Computed values

1. Cr$_{2}$GaTlO$_{8}$ (space group C2/m, no. 12): DFT-HSE06 calculated E$_{g}$^dir 3.51 eV
2. Li3FeF6 (space group C2): r²SCAN+U calculated E$_{g}$^dir 3.99 eV
3. ZnBa$_{2}$TeO$_{6}$ (space group Fm-3m, no. 225): DFT-r2SCAN calculated E$_{g}$^dir 1.56 eV
4. BaLa2S4 (space group I-42d): DFT-HSE06 calculated E$_{g}$^dir 3.07 eV
5. SrAg2Se2 (space group P-3m1): DFT-HSE06 calculated E$_{g}$^dir 1.50 eV
6. GeTe (space group Pnma, no. 62): DFT-HSE06 calculated E$_{g}$^dir 0.85 eV
7. UCsO$_{3}$Cl (space group P2$_{1}$/m, no. 11): DFT-HSE06 calculated E$_{g}$^dir 3.83 eV
8. Te$_{2}$Se (space group P3m1, no. 156): optB86b-vdW calculated E$_{g}$^dir 0.22 eV
9. AuTlCl$_{4}$ (space group P-1, no. 2): DFT-HSE06 calculated E$_{g}$^dir 2.31 eV
10. K3Na3(NO2)Br5 (space group P1): DFT-HSE06 calculated E$_{g}$^dir 4.64 eV
11. Cs2Sr2W3O12 (space group P213): DFT-HSE06 calculated E$_{g}$^dir 6.12 eV
12. CdAs (space group Pbca, no. 61): DFT-HSE06 calculated E$_{g}$^dir 0.90 eV
13. Sr2ZnWO6 (space group I4/m): DFT-HSE06 calculated E$_{g}$^dir 4.73 eV
14. TiCaN$_{2}$ (space group Pmmn, no. 59): DFT-HSE06 calculated E$_{g}$^dir 1.92 eV, mass per unit volume 3.61 g cm⁻³, decomposition energy (negative if stable) -102 meV per atom
15. half-Heusler ZnNaSb: DFT-HSE06 calculated E$_{g}$^dir 0.66 eV, mass per unit volume 4.96 g cm⁻³
16. MgLi$_{6}$O$_{4}$ (space group R-3m, no. 166): DFT-HSE06 calculated E$_{g}$^dir 6.87 eV